| crystal | method | remark | result |
|---|---|---|---|
| dissociation of adsorbed CH3OH into adsorbed CH3O and H on Ru(0001) | RPBE//rev-vdW-DF2 | - | transition-state energy relative to the adsorbed reactant 0.84 eV; E_a,app (from the gas-phase reactant) 0.72 eV |
| dissociation of adsorbed CH3C(O)CHC(CH2)O into adsorbed CH2C(O)CHC(CH2)O and H on Mo(321) | rev-vdW-DF2 | this method missed its lab check | transition-state energy relative to the adsorbed reactant 0.55 eV |